Computed values

Formula, Symmetry, System, Functional, Remark, Result
fluorine solute at the Σ3[1-10](112) symmetrical tilt grain boundary in body-centered cubic molybdenum, -, Γ = 1/0.73 atoms/nm², RPBE, the same calculation in r2SCAN missed its lab check, solute segregation energy to the lowest-energy site from a substitutional site in bulk Mo (negative if bound) -0.67 eV
CoSi, P213, tungsten substitutional on silicon (WSi), r2SCAN + defect scattering theory, "not checked against measurements; only the initial slope, as a whole at.% may add far less; may not be converged with the cell's size", dilute-limit defect resistivity per at.% 206 μΩ cm per at.%
added La atom in a-SiCN:H (H content 39 at.%), -, "net charge +1, Fermi energy at midgap, cell average over ground-state sites", HSE06 on r2SCAN geometries, not checked against measurements; the glass is a bond-switching model, solution energy relative to a free La atom -4.72 eV
crystalline silicon (Fd-3m) with 7.7×10²⁰ cm⁻³ of carbon impurities occupying 1.56% of the lattice sites, -, "periodic dopants in the neutral charge state, lattice vectors of the r2SCAN-relaxed undoped host, spin-orbit effects omitted", HSE06 on r2SCAN geometries, not checked against measurements, number of free carriers per dopant atom in the host bands 0.00; theoretical intrinsic band gap of the host material 1.142 eV; theoretical E_LUMO − E_HOMO of the doped cell over the sampled k-points 1.140 eV
decomposition of surface-bound Ru(OH) to surface-bound RuO and hydrogen adatom on Ru(0001), -, -, rev-vdW-DF2, this method puts whole depositions too far uphill, reaction energy at infinite separation of the adsorbed species 0.10 eV
F_i at the Σ5 (310)[001] STGB in NiAl (CsCl type), -, areal solute density 3.86 atoms/nm², r2SCAN + Landauer transport, this method missed its lab check on pure metals' clean boundaries; the solute changed the boundary's structure, change in specific resistance relative to the clean grain boundary 0.57 fΩ m²; RA 1.14 fΩ m²; mean electron reflection probability 53.4 %; Landauer G/A 0.4662 ×10¹⁵ S/m²
gas-phase reaction MoMe6 + H2O → MoMe5(OH) + CH4, -, -, transition-state theory on ωB97M-V//PBE0-D3(BJ), not checked against measurements; the barrier from the reactants' complex may be much higher, log10 k_eff (s⁻¹) per molecule at 100 Pa co-reactant pressure and 200 °C -4.3; log10 k_eff (s⁻¹) per molecule at 100 Pa co-reactant pressure and 300 °C -3.2; log10 k_eff (s⁻¹) per molecule at 100 Pa co-reactant pressure and 400 °C -2.4
amorphous In-Ga-Zn-O (In:Ga:Zn = 1:1:2), -, "In atom (neighbours O at 2.06, 2.08, 2.19 and 2.26 Å; H at 1.81 Å; nearest metal Zn at 2.85 Å; 1.81 Å from the defect) at an O vacancy holding two H (charge +1; as two H on metals; the missing O was bonded to 1 In and 3 Zn; nearest metals Zn at 1.8 Å, Zn at 2.1 Å, In at 2.1 Å, Zn at 2.6 Å and Zn at 3.5 Å)", DFT-r2SCAN, a learned potential made the glass; this method's Ga and In couplings were 30 to 70% too small in two measured radicals; the isotropic part lacks core polarization; this form is never the stable one in HSE06, ¹¹⁵In isotropic hyperfine coupling constant 277 MHz; ¹¹⁵In hyperfine coupling tensor principal component (smallest in magnitude) 247 MHz; intermediate-magnitude principal value of the ¹¹⁵In hyperfine tensor 253 MHz; largest-magnitude principal value of the ¹¹⁵In hyperfine tensor 333 MHz
N2H4/W(110) adsorption system, -, -, detailed balance with unit sticking on r2SCAN+rVV10//rev-vdW-DF2, the same calculation in rev-vdW-DF2 missed its lab check on binding energies, log10 of the desorption rate constant in s⁻¹ at 200 °C -3.7; log10 of the desorption rate constant in s⁻¹ at 300 °C 0.0; log10 of the desorption rate constant in s⁻¹ at 400 °C 2.5
amorphous InGaZnO4, -, "Ga atom (bonded to 4 O; 2.68 Å from the defect) at interstitial H (charge -1; as a hydroxyl; nearest metals Ga at 2.4 Å, Ga at 2.5 Å, Ga at 2.7 Å, In at 2.8 Å and Ga at 2.9 Å)", LAK on r2SCAN geometries, "such values missed their lab check; a learned potential made the glass; it may ionize in a larger cell; metals trap two of the electrons, and in HSE06 such forms are almost never as stable as charge +1", quadrupole interaction constant C_Q of the ⁷¹Ga nucleus 20.8 MHz
tetragonal (P42/nmc) HfO2 co-doped with 3.12 at.% Sc and 3.12 at.% Nb (cation basis), -, "σ = 0, single SQS configuration, Hf30ScNbO64", r2SCAN+rVV10, -, density 10.268 g/cm^3; effective polar phonon frequency 148 1/cm
gas-phase dissociative ionization e⁻ + TaMeCl → TaMe + Cl⁺ + 2 e⁻, -, -, r2SCAN-D4//ωB97X-D3(BJ), not checked against measurements; a ground state's spin is unsure, thermodynamic threshold (T = 0 K) 18.17 eV
SiO(a) → O(a) + Si(a) dissociation step on the Al/Sc-terminated Al3Sc(111) facet, -, -, RPBE//rev-vdW-DF2, not checked against measurements, reaction energy at infinite separation of the adsorbed species -1.29 eV
CaPd2As2, I4/mmm, DFT-r2SCAN optimised crystal structure, LAK + Boltzmann transport with a constant mean free path, the same calculation in r2SCAN missed its lab check, "ordinary R_H at 295 K (H ∥ a, low-field limit, negative if electron-like) -0.453 ×10⁻¹⁰ m³/C; R_H (ordinary, B → 0, B ∥ c, T = 295 K, negative if electron-like) -0.167 ×10⁻¹⁰ m³/C; direction-averaged ordinary low-field Hall coefficient R_H at 295 K (negative for electrons) -0.357 ×10⁻¹⁰ m³/C"
gas-phase reaction Sr(NMe2)2 → SrH(NMe2) + MeN=CH2, -, -, CCSD(T)//PBE0-D3(BJ), not checked against measurements, ΔH_rxn at 298 K 162.5 kJ mol⁻¹
MeOH adsorbed on amorphous SiO2 with 4.1 F per nm², -, "coverage 0.69 per nm², intact", HSE06-D3//r2SCAN+rVV10, "not checked against measurements; one small patch, and a learned potential made the glass; the surface is metastable, as it has a lower form", "E_slab+ads − E_slab − E_ads,free -0.39 eV"